{"compound": "LaYGe₃", "space_group": "C2/c, No. 15", "system": "Lu at the Y position, 1 in every 6 substituted", "method": "r2SCAN", "density of states within about 0.4 eV of the Fermi level [states/eV per atom]": 0.489}
{"compound": "TiSn₃NbS₁₀", "space_group": "P3m1, No. 156", "method": "LDA", "density of states within about 0.4 eV of the Fermi level [states/eV per atom]": 0.237}